First-principles data

vitreous SiO2, reaction Si-O + H2S → Si-SH + H-O of one molecule with one Si-O bond, a single typical 1.62 Å bond between the attacked Si (bound to 4 O) and the leaving O (bound to 2 Si, bond angle 142°) by r2SCAN+rVV10 (remark: barely checked against measurements; a learned potential made the glass; probably about 0.2 eV too low, to judge by coupled cluster on molecules) → barrier height ΔE‡ relative to the infinitely separated molecule and glass 2.02 eV, ΔE‡ relative to the molecule's lowest minimum beside the bond 2.36 eV